At the r²SCAN on HSE06 geometries level, Ca on Hf's site next to W on Hf's site in monoclinic HfO2 (P21/c) (charge -2, spin 1, about C1 symmetry, nucleus: Hf with 7 O at 2.04 to 2.24 Å, 3.4 Å from the atom with the most spin) (remark: hardly checked against measurements for such a metal; the isotropic part lacks core polarization) shows a ¹⁷⁷Hf Fermi contact hyperfine interaction of 7.92 MHz and a ¹⁷⁷Hf dipolar HFC A_dip (A∥ = A_iso + 2A_dip) of 0.21 MHz.